Formula	Case	Method	Remark	Result
amorphous SiO2 (densified)	reaction Si-O + NH3 → Si-NH2 + H-O of one molecule with one Si-O bond, transition state for attack on a representative 1.61 Å Si–O bond, attacked Si coordinated by 4 O, leaving O by 2 Si at 148° to that bond	r2SCAN+rVV10	the glass is a bond-switching model; a higher saddle may lie on the way	net charge on the attacked Si by Bader partitioning 3.21 e; net atomic charge of the leaving O from Bader analysis -1.50 e; net Bader charge on the reacting molecule's N -1.56 e; net Bader charge on the transferring H 0.63 e
a-Hf2Si2O5N2	reaction Si-N + H2 → Si-H + H-N of one molecule with one Si-N bond, at one 1.68 Å bond picked for a low transition state, with the attacked Si bonded to 2 O and 2 N, and the leaving N to 2 Si and 1 Hf at angles of 121° and 128° to the bond, at the transition state	r2SCAN+rVV10	a learned potential made the glass; other bonds change too; the attacked bond doesn't fully break	net charge on the attacked Si by Bader partitioning 3.20 e; net atomic charge of the leaving N from Bader analysis -2.01 e; Bader charge on the attacking H atom of the molecule -0.42 e; net Bader charge on the transferring H 0.37 e
OSG (SiCOH) with one methyl group per three Si atoms (modeled as Si30C10O55H30)	reaction Si-O + CH3OH → Si-OCH3 + H-O of one molecule with one Si-O bond, unreacted molecule beside one Si–O bond (1.63 Å, chosen for a low saddle-point energy), Si under attack 4-fold coordinated by O, leaving O 2-fold by Si at 126° to the bond	r2SCAN+rVV10	the glass is a bond-switching model	net charge on the attacked Si by Bader partitioning 3.26 e; net atomic charge of the leaving O from Bader analysis -1.63 e; net Bader charge on the reacting molecule's O -1.20 e; net Bader charge on the transferring H 0.63 e
a-Na2Si2O5	reaction Si-O + HF → Si-F + H-O of one molecule with one Si-O bond, encounter complex before reaction at one typical 1.67 Å bond, first shell of attacked Si: 4 O, of departing O: 2 Si, angle at O 128°	r2SCAN+rVV10	a learned potential made the glass; other bonds change too	net charge on the attacked Si by Bader partitioning 3.22 e; net atomic charge of the leaving O from Bader analysis -1.61 e; net Bader charge on the reacting molecule's F -0.82 e; net Bader charge on the transferring H 0.72 e
BPSG oxide with atomic ratios B/Si = 3/14 and P/Si = 2/14 (simulation cell Si28B6P4O75)	reaction Si-O + CH3OH → Si-OCH3 + H-O of one molecule with one Si-O bond, at one 1.64 Å bond picked for a low product, with the attacked Si bonded to 4 O, and the leaving O to 1 P and 1 Si at an angle of 137° to the bond, at the transition state	r2SCAN+rVV10	the glass is a bond-switching model	net charge on the attacked Si by Bader partitioning 3.26 e; net atomic charge of the leaving O from Bader analysis -1.52 e; net Bader charge on the reacting molecule's O -1.34 e; net Bader charge on the transferring H 0.68 e
hydrogenated amorphous silicon carbide (SiC:H) with 42% H (modelled as Si40C44H60)	reaction Si-H + HBr → Si-Br + H2 of one molecule with one Si-H bond, at one 1.49 Å bond picked as typical, with the attacked Si bonded to 2 H and 2 C, and the leaving H to 1 Si, in the product	r2SCAN+rVV10	the glass is a bond-switching model	net charge on the attacked Si by Bader partitioning 2.69 e; net Bader charge on the reacting molecule's Br -0.70 e
Si52N56H16 supercell representing Si-rich amorphous SiN:H with 13 at% H	reaction Si-H + HCl → Si-Cl + H2 of one molecule with one Si-H bond, at one 1.48 Å bond picked as typical, with the attacked Si bonded to 1 H and 3 N, and the leaving H to 1 Si, before the molecule comes	r2SCAN+rVV10	the glass is a bond-switching model	net charge on the attacked Si by Bader partitioning 3.01 e; net atomic charge of the leaving H from Bader analysis -0.68 e
a-Si:H with C_H = 10 at.% (simulation cell: H12Si108)	reaction Si-H + NH3 → Si-NH2 + H2 of one molecule with one Si-H bond, at one 1.51 Å bond picked for a low product, with the attacked Si bonded to 1 H and 3 Si, and the leaving H to 1 Si, in the product	r2SCAN+rVV10	a learned potential made the glass	net charge on the attacked Si by Bader partitioning 0.76 e; net Bader charge on the reacting molecule's N -1.58 e
a-La2Si2O7	reaction Si-O + CH3OH → Si-OCH3 + H-O of one molecule with one Si-O bond, product, representative 1.64 Å bond, attacked Si with 4 O neighbours, leaving O with 1 Si + 2 La neighbours at 95° and 118° to the bond	r2SCAN+rVV10	a learned potential made the glass; other bonds change too; the molecule splits at another bond first	net charge on the attacked Si by Bader partitioning 3.21 e; net atomic charge of the leaving O from Bader analysis -1.44 e; net Bader charge on the reacting molecule's O -1.39 e; net Bader charge on the transferring H 0.64 e
a-SiOCN (11 at.% H, Si40O40N18C10H14 supercell)	reaction Si-O + H2S → Si-SH + H-O of one molecule with one Si-O bond, representative 1.62 Å Si–O bond in the empty glass, attacked Si with 3 O + 1 N, leaving O with 2 Si at 120° to the bond	r2SCAN+rVV10	the glass is a bond-switching model	net charge on the attacked Si by Bader partitioning 3.21 e; net atomic charge of the leaving O from Bader analysis -1.64 e
hydrogen-free a-SiOC containing 9 at.% carbon (Si42C10O64 cell)	reaction Si-O + HBr → Si-Br + H-O of one molecule with one Si-O bond, encounter complex before reaction at one typical 1.63 Å bond, first shell of attacked Si: 4 O, of departing O: 2 Si, angle at O 134°	r2SCAN+rVV10	the glass is a bond-switching model	net charge on the attacked Si by Bader partitioning 3.26 e; net atomic charge of the leaving O from Bader analysis -1.63 e; net Bader charge on the reacting molecule's Br -0.16 e; net Bader charge on the transferring H 0.19 e
CH2-bridged OSG (SiCOH) with CH2 at 25% of the bridging sites (modeled as Si32C16O48H32)	reaction Si-O + H2S → Si-SH + H-O of one molecule with one Si-O bond, product of attack on Si bonded to 3 O and 1 C at one representative 1.62 Å bond, displacing O bonded to 2 Si at 133° to that bond	r2SCAN+rVV10	the glass is a bond-switching model; the attacked bond doesn't fully break	net charge on the attacked Si by Bader partitioning 3.03 e; net atomic charge of the leaving O from Bader analysis -1.53 e; net Bader charge on the reacting molecule's S -0.61 e; net Bader charge on the transferring H 0.67 e
amorphous SiO2 with one OH group to six Si (modelled as Si36O75H6)	reaction Si-OH + H2S → Si-SH + H2O of one molecule with one Si-OH bond, at one 1.61 Å bond picked as typical, with the attacked Si bonded to 4 O, and the leaving O to 1 H and 1 Si at an angle of 120° to the bond, with the molecule beside it, before it reacts	r2SCAN+rVV10	the glass is a bond-switching model	net charge on the attacked Si by Bader partitioning 3.26 e; net atomic charge of the leaving O from Bader analysis -1.47 e; net Bader charge on the reacting molecule's S 0.01 e; net Bader charge on the transferring H 0.01 e
a-Y2Si2O7	reaction Si-O + HF → Si-F + H-O of one molecule with one Si-O bond, at one 1.64 Å bond picked for a low transition state, with the attacked Si bonded to 4 O, and the leaving O to 1 Si and 2 Y at angles of 106° and 147° to the bond, before the molecule comes	r2SCAN+rVV10	a learned potential made the glass	net charge on the attacked Si by Bader partitioning 3.23 e; net atomic charge of the leaving O from Bader analysis -1.55 e
amorphous Si40O70 (SiOₓ, x = 1.75)	reaction Si-Si + H2 → Si-H + H-Si of one molecule with one Si-Si bond, at one 2.37 Å bond picked for a low transition state and for a low product, with the attacked Si bonded to 3 O and 1 Si, and the leaving Si to 3 O and 1 Si at angles of 107°, 110° and 112° to the bond, with the molecule beside it, before it reacts	r2SCAN+rVV10	the glass is a bond-switching model	net charge on the attacked Si by Bader partitioning 2.43 e; net atomic charge of the leaving Si from Bader analysis 2.48 e; Bader charge on the attacking H atom of the molecule -0.01 e; net Bader charge on the transferring H 0.01 e
low-k organosilicate glass (SiCOH) with a 1:1 CH3:Si ratio (Si22C22O33H66 supercell)	reaction Si-CH3 + CH3OH → Si-OCH3 + CH4 of one molecule with one Si-CH3 bond, at one 1.85 Å bond picked for a low product, with the attacked Si bonded to 3 O and 1 C, and the leaving C to 3 H and 1 Si at angles of 111°, 111° and 112° to the bond, before the molecule comes	r2SCAN+rVV10	the glass is a bond-switching model	net charge on the attacked Si by Bader partitioning 3.16 e; net atomic charge of the leaving C from Bader analysis -0.77 e